First-principles data

a free-standing (101) film of 8 cation layers cut from tetragonal (P42/nmc) HfO2, indexed on a 3.6 × 3.6 × 5.2 Å cell, with 4 H2O taken up on each face per 45 Å² cell by PBEsol on r2SCAN+rVV10 geometries (remark: not checked against measurements; it may have no barrier to the lower form; only metastable) -> formation energy relative to monoclinic P21/c bulk and gas-phase H₂O at 0 K 75.3 meV per cation
t-Hf₀.₅Zr₀.₅O₂ (112) slab in vacuum (P42/nmc, 8 cation layers), hkl relative to a 3.6 Å × 3.6 Å × 5.2 Å cell, alternating Hf and Zr cation planes, each surface covered with 5 H₂O per 37 Å² cell by r2SCAN on r2SCAN+rVV10 geometries (remark: not checked against measurements; it may have no barrier to the lower form; only metastable) -> formation energy relative to monoclinic P21/c bulk and gas-phase H₂O at 0 K -121.6 meV per cation